{"compound": "elementary step Al(CH₃)₃* → Al(CH₃)₂* + CH₃* over the Al termination of Al₃Ta(110) in the presence of preadsorbed iodine (5.7 atoms/nm²)", "system": "surface cell area 1.4 nm²", "method": "RPBE//rev-vdW-DF2", "remark": "this method puts whole depositions too far uphill; the layer rearranges into a higher form than its reference, and a lower one may exist; it may split as it lands; an adsorbed state may be short-lived", "reaction energy (each species adsorbed separately) [eV]": -0.38}
{"compound": "CH₂-bridged OSG (SiCOH) with CH₂ at 25% of the bridging sites (modeled as Si₃₂C₁₆O₄₈H₃₂)", "system": "reaction Si-C + CH3OH → Si-OCH3 + H-C of one molecule with one Si-C bond, mean value for 3 representative bonds", "method": "PBE0-D3(BJ) on r2SCAN+rVV10 geometries", "remark": "the same calculation in r2SCAN+rVV10 missed its lab check on reaction energies; the glass is a bond-switching model", "reaction energy (from the free gas and the empty glass, negative if favourable) [eV]": -0.22}
{"compound": "the reaction Zn(acac)* → Zn* + acac* on Pt(111)", "system": "acac: acetylacetonate", "method": "optB88-vdW//rev-vdW-DF2", "remark": "this method puts whole depositions too far uphill", "reaction energy (each species adsorbed separately) [eV]": 0.89}
{"compound": "In₂O₃ in the amorphous state", "system": "reaction In-O + NH3 → In-NH2 + H-O of one molecule with one In-O bond, for one 2.1 Å bond chosen for a low-energy transition state, attacked In bonded to 5 O, leaving O bonded to 4 In at 109°, 122° and 123° to that bond", "method": "rev-vdW-DF2 on r2SCAN+rVV10 geometries", "remark": "the same calculation in r2SCAN+rVV10 missed its lab check on reaction energies; a learned potential made the glass; other bonds change too; the search is unsure in glasses with a metal; includes a lasting rearrangement of the glass", "reaction energy (from the free gas and the empty glass, negative if favourable) [eV]": 1.08}
{"compound": "reaction Sc(acac)3* → Sc(CH3C(O)CHC(CH2)O)(acac)2* + H* on Sc/Si-terminated ScSi(010) (axes c < a < b)", "system": "acac: acetylacetonate", "method": "RPBE//rev-vdW-DF2", "remark": "this method puts whole depositions too far uphill", "reaction energy (each species adsorbed separately) [eV]": -0.27}
{"compound": "elementary step OH* + * → H* + O* on Rh(111) with 9.9 O/nm² pre-adsorbed", "system": "surface cell area 1.01 nm²", "method": "RPBE//rev-vdW-DF2", "remark": "not checked against measurements; the layer rearranges into a higher form than its reference, and a lower one may exist; the search may have missed a lower arrangement of the layer", "reaction energy (each species adsorbed separately) [eV]": 0.69}
{"compound": "F/Si₀.₅Ge₀.₅(100)-(2×1) at a coverage of one F on each dimer atom", "system": "etch step H(g) → H (on the site's neighbour Si), with the surface's Si-Si parted (the first reaction of H• near the Si-Si back bond of (*Ge)(*GeF)(*Si)SiF), near the site: one Si that starts bonded to Si at 2.35, Si at 2.36, Si at 2.37 and Ge at 2.40 Å, 1.22 nm² cell", "method": "HSE06-D3(BJ)//r2SCAN+rVV10 with a ωB97M-V cluster correction", "remark": "not checked against measurements; one random arrangement of the alloy", "reaction energy (from the separated reactants to the product) [eV]": -0.97}
{"compound": "Al(CH₃)₂Cl₂* → Al(CH₃)₂Cl* + Cl* over the clean Al-terminated D023-ZrAl₃(110) surface", "method": "r2SCAN+rVV10//rev-vdW-DF2", "remark": "this method puts whole depositions too far uphill", "reaction energy (each species adsorbed separately) [eV]": -0.48}